{"formula": "Al2SnTe", "sg": "I-42d", "case": "temperature: 300", "xc": "DFT-r2SCAN", "phonon thermal conductivity κ_ph in the direction where it is highest, from the Boltzmann equation with r2SCAN at 300 K [W/mK]": 19.42, "Tr(κ_L)/3 of the isotopically pure material at 300 K (BTE, r2SCAN functional) [W/mK]": 19.71, "4ph scattering rate Γ_4ph normalised by the total rate for heat-carrying modes at 300 K (BTE with r2SCAN force constants) [%]": 13.0, "phonon mean free path at which the normalized cumulative κ_L reaches 0.5 (BTE with r2SCAN, T = 300 K) [nm]": 255.0, "κ_lat along the a axis at 300 K from the phonon Boltzmann equation in r2SCAN [W/mK]": 19.42, "b-axis κ_l at T = 300 K obtained by solving the BTE with the r²SCAN functional [W/mK]": 19.42}